PBEsol predicts that Ti2MnFePd2Al2 (space group P-4m2) has a magnetic moment of 0.1 μB per atom.